Simulation summary

1. amorphous In-Ga-Zn oxide (In:Ga:Zn = 3:2:1), O atom (bonded to 3 In and 1 Zn; 2.63 Å from the defect) at an O vacancy holding one H (charge -1; as H on metal; the missing O was bonded to 4 In; nearest metals In at 1.9 Å, In at 2.1 Å, In at 2.4 Å, In at 2.9 Å and Ga at 3.5 Å): r²SCAN (remark: such values missed their lab check; a learned potential made the glass; it may ionize in a larger cell; metals trap two of the electrons, and in HSE06 such forms are almost never as stable as charge +1) ¹⁷O QCC (C_Q) 3.78 MHz, asymmetry parameter of the nuclear quadrupole interaction 0.71